{"compound": "bare Cu(100)", "system": "reaction Ru(EtCp)2 → C14H17Ru* + H* (by C-H scission; Ru(EtCp)2 = bis(ethylcyclopentadienyl)ruthenium) at a full inhibitor layer of aniline (bound by aniline → C6H6N* + ½ H2; 3.9 per nm²), less one molecule per cell,, 1.01 nm² cell", "method": "optB88-vdW//r2SCAN+rVV10", "remark": "not checked against measurements; the inhibitors move aside, over an unknown barrier", "transition-state energy relative to the separated reactants [eV]": 0.35, "ETS(inhibited) − ETS(uninhibited), each at its best site [eV]": 0.22, "adsorbed-product state energy with respect to the isolated reactants [eV]": -0.32}
{"compound": "bare W(110)", "system": "reaction MoF6 → MoF5* + F* at a full inhibitor layer of butanethiol (bound by BuSH → C4H9S* + ½ H2; 6.1 per nm²), 1.48 nm² cell, gas at 10 Pa", "method": "transition-state theory on optB88-vdW//r2SCAN+rVV10", "remark": "not checked against measurements; each molecule is taken to wait as the bound ion; from a constrained structure, not a true saddle; other bonds change too; the adsorbed precursor is ionized, so this holds only at about one per cell; the inhibitors move aside, over an unknown barrier; the top may be a constrained point on the way into the layer; with estimated vibrations", "log10(r_net / s⁻¹) per site at 250 °C, competing reactions neglected": -9.1, "log10(r_net / s⁻¹) per site at 400 °C, competing reactions neglected": -5.1, "log10(r_net / s⁻¹) per site at 550 °C, competing reactions neglected": -4.8}
{"compound": "hydroxylated monoclinic HfO2(-111) surface with 2.3 terminal and 2.3 bridging OH groups per nm²", "system": "tetrakis(ethylmethylamido)hafnium adsorbed, 1.31 nm² cell", "method": "transition-state theory on HSE06-D3(BJ)//r2SCAN+rVV10", "remark": "not checked against measurements", "Arrhenius activation energy of molecular desorption at 250 °C [eV]": 2.42, "log10 of the first-order rate constant for molecular desorption in s⁻¹ at 150 °C": -3.7, "log10 of the first-order rate constant for molecular desorption in s⁻¹ at 250 °C": 1.9, "log10 of the first-order rate constant for molecular desorption in s⁻¹ at 350 °C": 5.6, "log10 of the first-order rate constant for molecular desorption in s⁻¹ at 450 °C": 8.3}
{"compound": "bare Ru(0001) surface", "system": "reaction [C4H10O3Si]H* + Hf(NMe2)4 → [C4H10O3Si]Hf(NMe2)3* + HNMe2 (Hf(NMe2)4 = tetrakis(dimethylamido)hafnium) at a full inhibitor layer of butyltrihydroxysilane (bound by Si(nBu)(OH)3 → SiC4H11O3* + ½ H2; 5.1 per nm²), less one molecule per cell,, 1.57 nm² cell, gas at 10 Pa", "method": "transition-state theory on r2SCAN+rVV10", "remark": "not checked against measurements; a product has no bond to the surface, and might desorb; the reference layer relaxed to a lower form; with estimated vibrations", "log10(r_net / s⁻¹) per site at 150 °C, competing reactions neglected": -10.7, "log10(r_net / s⁻¹) per site at 250 °C, competing reactions neglected": -9.9, "log10(r_net / s⁻¹) per site at 350 °C, competing reactions neglected": -9.4}
{"compound": "TiN(111) ending in a complete oxygen layer at the would-be nitrogen sites, with every third O atom bonded to H", "system": "reaction C5H13O2Si* + H2O → C5H14O3Si + H* at a full inhibitor layer of trimethoxy(propyl)silane (bound by Si(nPr)(OMe)3 + H* → SiC5H13O2* + CH4O; 1.8 per nm²), 1.62 nm² cell, gas at 10 Pa", "method": "transition-state theory on optB88-vdW//r2SCAN+rVV10", "remark": "r2SCAN+rVV10 missed its lab check on layers' densities and losses; other bonds change too; with estimated vibrations", "log k (base 10, k in s⁻¹) for the surface reaction from the adsorbed state at 250 °C": -12.7}
{"compound": "amorphous SiO2 with 4.1 OH per nm²", "system": "reaction O-H* + HfCl4 → O-HfCl3* + HCl at a full inhibitor layer of octylphosphonic acid (bound by OctPO3H2 + OH* → PC8H18O3* + H2O; 4.1 per nm²), less one molecule per cell,, 1.45 nm² cell", "method": "ωB97M-V//r2SCAN+rVV10", "remark": "not checked against measurements; one patch of a glass that a learned potential made; the reference layer relaxed to a lower form; the slab has a lower form; the top may be a constrained point on the way into the layer", "transition-state energy relative to the separated reactants [eV]": -0.34, "ETS(inhibited) − ETS(uninhibited), each at its best site [eV]": 0.37}